Computed values

Q: What does r²SCAN give for Nb2W2TiC5 (P3m1, trigonal)?
A: The density is 10.07 g/cm³, the mean distance to the nearest neighbour is 2.197 Å, the lattice constant a is 2.986 Å, the lattice constant c is 14.13 Å and the mean distance from the Ti site to its 6 nearest neighbours is 2.218 Å.

Q: What does rVV10 give for SeF4 (P21, monoclinic) (at 2 GPa)?
A: The density is 3.648 g/cm³, the mean distance to the nearest neighbour is 1.813 Å, the shortest distance from Se to its first shell of neighbours is 1.743 Å and the longest distance from Se to its first shell of neighbours is 1.929 Å.

Q: What does r²SCAN give for CaLuTeSe (R3m, rhombohedral)?
A: The density is 6.610 g/cm³, the mean distance to the nearest neighbour is 2.913 Å, the lattice constant a is 4.181 Å, the lattice constant c is 20.99 Å and the mean distance from the Lu site to its 6 nearest neighbours is 2.936 Å.

Task: estimate the r²SCAN result for W3Mo6MnCr2 (Imm2, orthorhombic).
Answer: density 12.18 g/cm³, mean distance to the nearest neighbour 2.661 Å, lattice constant a 4.358 Å, lattice constant b 13.06 Å, lattice constant c 6.159 Å and mean distance from Cr to its 8 nearest neighbours 2.665 Å

Task: estimate the r²SCAN result for Ir2MnGa (P4/mmm, tetragonal).
Answer: density 15.17 g/cm³, mean distance to the nearest neighbour 2.615 Å, lattice constant a 3.036 Å, lattice constant c 6.047 Å and mean distance from the Mn site to its 8 nearest neighbours 2.647 Å

Task: estimate the r²SCAN result for PdIn2 (Fm-3m, cubic).
Answer: density 8.538 g/cm³, mean distance to the nearest neighbour 2.769 Å, lattice constant a 6.394 Å and mean distance from the In site to its 4 nearest neighbours 2.769 Å

Task: estimate the r²SCAN result for Cu6TaVS8 (P-4m2, tetragonal).
Answer: density 4.495 g/cm³, mean distance to the nearest neighbour 2.271 Å, lattice constant a 7.686 Å, lattice constant c 5.438 Å and mean distance from the S site to its 4 nearest neighbours 2.306 Å

Q: What does r²SCAN give for Y2Mn4SnSi3 (Amm2, orthorhombic)?
A: The density is 5.848 g/cm³, the mean distance to the nearest neighbour is 2.536 Å, the lattice constant a is 5.625 Å, the lattice constant b is 5.590 Å, the lattice constant c is 10.85 Å and the mean distance from Si to its 5 nearest neighbours is 2.428 Å.

Q: What does r2SCAN+D3(BJ) give for ZnAsI (Cmcm, orthorhombic)?
A: The density is 5.067 g/cm³, the mean distance to the nearest neighbour is 2.498 Å, the lattice constant a is 4.265 Å, the lattice constant b is 21.02 Å, the lattice constant c is 3.906 Å and the mean distance from the As site to its 4 nearest neighbours is 2.471 Å.

Q: What does r²SCAN give for KTlI2 (R3m)?
A: The density is 4.623 g/cm³, the mean distance to the nearest neighbour is 3.541 Å, the lattice constant a is 4.874 Å, the lattice constant c is 26.05 Å and the mean distance from the K site to its 6 nearest neighbours is 3.572 Å.

Q: What does r²SCAN give for Co2Al2Ge (P-3m1)?
A: The density is 6.140 g/cm³, the mean distance to the nearest neighbour is 2.409 Å, the lattice constant a is 3.944 Å, the lattice constant c is 4.906 Å and the mean distance from the Al site to its 11 nearest neighbours is 2.644 Å.

Q: What does r²SCAN give for MoAl7 (P2/m, monoclinic)?
A: The density is 3.787 g/cm³, the mean distance to the nearest neighbour is 2.759 Å, the lattice constant a is 4.834 Å, the lattice constant b is 2.806 Å, the lattice constant c is 9.314 Å and the β of the conventional cell is 98.77 °.